{"formula": "interstitial H in amorphous In-Ga-Zn-O with an In:Ga:Zn atomic ratio of 3:1:1", "case": "168-atom sample no. 1", "xc": "DD-PBE0 + transition-state theory with r2SCAN prefactors", "remark": "a learned potential made the glass; the activation energy is too high, to judge by measurements", "defect diffusivity at 100 °C in charge state +1, as log10(D in cm²/s)": -18.2, "defect diffusivity at 200 °C in charge state +1, as log10(D in cm²/s)": -14.6, "defect diffusivity at 300 °C in charge state +1, as log10(D in cm²/s)": -12.3, "defect diffusivity at 400 °C in charge state +1, as log10(D in cm²/s)": -10.7}
{"formula": "methyl-functionalized amorphous SiO2 (model of SiOCH) with 2.8 Si-CH3/nm² and 1.4 OH/nm²", "case": "reaction imidazole → N2C3H3* + H* (by N-H scission, opening one of the surface's Si-O bonds), 1.45 nm² cell", "xc": "r2SCAN+rVV10", "remark": "one patch of a glass that a learned potential made; the slab may have a lower form", "H–O separation at the saddle point for the bond that forms [Å]": 1.07, "N–Si separation at the saddle point for the bond that forms [Å]": 2.26, "dTS(N–H) of the bond cleaved in the reaction [Å]": 1.45, "dTS(O–Si) of the bond cleaved in the reaction [Å]": 1.83, "TS imaginary frequency (lower bound) [cm⁻¹]": 373}
{"formula": "ZrO2:Ti (37.5 cat%) in the monoclinic P21/c phase", "case": "stress-free, one quasi-random Zr20Ti12O64 cell", "xc": "r2SCAN meta-GGA", "remark": "not checked against measurements", "computed Eg (counting any defect levels) [eV]": 3.2}
{"formula": "CH2C(O)O adsorbed on Ni(111)", "xc": "r2SCAN+rVV10//rev-vdW-DF2", "remark": "the same calculation in rev-vdW-DF2 missed its lab check", "formation energy (gas-phase references: CH4, H2O, H2) [eV]": 2.42}
{"formula": "first transition state in the aqueous cleavage of the In-O bond of In(OH)2(H2O)-OSn(OH)3 (a cluster model of an oxide of In, Ga, Zn or Sn, such as IGZO or ITO) by HF with H3O⁺", "case": "3 further explicit waters, etchant at 1 mol/L, its parts already together, a path on which the metal first binds the new group; at this point: In-F forms", "xc": "B3LYP-D4/C-PCM", "In–O(leaving group) distance [Å]": 2.121, "magnitude of the imaginary wavenumber [cm⁻¹]": 102, "internuclear distance of the nascent In–F bond [Å]": 2.835, "forming bond–leaving group bond angle [deg]": 81}
{"formula": "amorphous mixed oxide of indium, gallium and zinc in the atomic proportions 4:1:1", "case": "In atom (bonded to 6 O at 2.05 to 2.38 Å), defect-free, quenched sample 4", "xc": "r2SCAN with semicore states", "remark": "such values missed their lab check, which had only other elements; a learned potential made the glass; the sign means little, as η is near 1", "¹¹⁵In NQCC (C_Q) [MHz]": -167}
{"formula": "Nb5Ge3", "sg": "I4/mcm, #140", "case": "r2SCAN structure", "xc": "LAK + Boltzmann transport with a constant mean free path", "remark": "not checked against measurements", "three-axis average of the transverse orbital MR at a field-mean free path product of 100 T nm [%]": 4.6, "three-axis average of the transverse orbital MR at a field-mean free path product of 1000 T nm [%]": 72, "orbital Δρ/ρ (B ∥ I, three-axis average, Bℓ = 100 T nm) [%]": 1.8, "orbital Δρ/ρ (B ∥ I, three-axis average, Bℓ = 1000 T nm) [%]": 24}
{"formula": "zinc-blende indium(III) arsenide", "case": "Ge-on-As substitution, charge -1", "xc": "r2SCAN meta-GGA", "remark": "the host's gap nearly or wholly closes in this functional", "Ge–In bond-stretching force constant (4 nearest In neighbours) [eV/Å²]": 6.6}
{"formula": "ZrSi", "sg": "Cmcm", "case": "Si on Zr's site", "xc": "PBEsol + dilute-defect thermodynamics with r2SCAN vibrations", "remark": "not checked against measurements", "lg cd at thermal equilibrium, 400 °C, stoichiometric material, cd per lattice site": -20.2, "base-10 logarithm of the equilibrium number of defects per lattice site at 400 °C in off-stoichiometric material with 0.2 at.% excess silicon": -2.7, "base-10 logarithm of the equilibrium number of defects per lattice site at 400 °C in off-stoichiometric material with 0.2 at.% excess zirconium": -50.9}
{"formula": "Ir (iridium)", "sg": "Fm-3m, #225", "case": "(301) face, unreconstructed, vicinal to (100)", "xc": "GGA-PBEsol", "remark": "not checked against measurements", "work function [eV]": 5.2, "experimental value": "Ir (fcc, Fm-3m): work function 5.27 eV (298 K)"}
{"formula": "CH3CH(CH3)NH(a) → CH3CH(CH3)N(a) + H(a) on the Si-terminated (111) face of CoSi2", "xc": "harmonic transition-state theory on r2SCAN+rVV10//rev-vdW-DF2", "remark": "the same calculation in rev-vdW-DF2 missed its lab check on barriers", "log10(k1/s⁻¹), forward step, T = 200 °C": -1.7, "log10(k1/s⁻¹), forward step, T = 300 °C": 1.0, "log10(k1/s⁻¹), forward step, T = 400 °C": 2.8, "300 °C reverse rate constant per site at unit coverages, log10(k/s⁻¹)": 6.2}
{"formula": "gaseous ZrMeCl2", "case": "name: dichloro(methyl)zirconium", "xc": "binary-encounter-Bethe (BEB) theory on Hartree-Fock orbitals with an ωB97M-V threshold", "remark": "not checked against measurements; Hartree-Fock's electronic state may differ from DFT's", "electron-impact total ionization cross section (TICS) at 50 eV [Å²]": 13.0, "electron-impact total ionization cross section (TICS) at 70 eV [Å²]": 13.6, "electron-impact total ionization cross section (TICS) at 100 eV [Å²]": 13.0, "electron-impact total ionization cross section (TICS) at 200 eV [Å²]": 10.1, "electron-impact total ionization cross section (TICS) at 500 eV [Å²]": 5.85, "electron-impact total ionization cross section (TICS) at 1000 eV [Å²]": 3.52}
{"formula": "ScAl7N8", "sg": "Cm", "case": "Mo on Al's site, an ordered alloy, on the 2a site with 4 N neighbours at a mean 1.91 Å", "xc": "r2SCAN meta-GGA", "Bader charge on Mo for defect charge state q = +3 [e]": 2.33, "Bader charge on Mo for defect charge state q = +2 [e]": 2.10, "Bader charge on Mo for defect charge state q = +1 [e]": 1.85, "Bader charge on Mo for defect charge state q = 0 [e]": 1.54, "Bader charge on Mo for defect charge state q = -1 [e]": 1.16, "Bader charge on Mo for defect charge state q = -2 [e]": 0.69}
{"formula": "bare Ru(0001)", "case": "one impact of a neutral 5 eV F atom, incident along the normal, aimed at a point 0.1 Å from the highest Ru atom, on a line that passes 0.10 Å from Ru at the top and 1.48 Å from Ru 2.0 Å below the top, slab at 0 K, depths below the host's highest atom, negative above it", "xc": "r2SCAN molecular dynamics", "remark": "the total energy wasn't well conserved; one trajectory, not a mean", "slab KE at t = 1.1 fs [eV]": 0.00, "slab KE at t = 8.3 fs [eV]": 0.01, "slab KE at t = 15 fs [eV]": 0.01, "slab KE at t = 20.7 fs [eV]": 1.24, "slab KE at t = 27.4 fs [eV]": 3.86, "slab KE at t = 36.7 fs [eV]": 2.32}
{"formula": "isolated neutral Cl–Hf atom pair", "case": "lowest electronic state found, relative to the separate atoms", "xc": "scalar-relativistic LDA", "remark": "not checked against measurements; lacks spin-orbit coupling, which matters here", "interaction energy at a separation of 1.6 Å [eV]": 4.229, "interaction energy at a separation of 1.8 Å [eV]": -2.442, "interaction energy at a separation of 2 Å [eV]": -5.097}
{"formula": "Cu (copper)", "sg": "Fm-3m, #225", "case": "substitutional Al-P pair (both on Cu sites), 108-site supercell, 4.40 Å apart, on lattice sites 4.37 Å apart, sharing 2 host neighbours", "xc": "PBEsol on rescaled r2SCAN geometries", "remark": "the same calculation in r2SCAN missed its lab check on indium's pairs in Cu and Ag; may not be converged with the k-mesh", "Eb (positive if bound) [eV]": -0.007}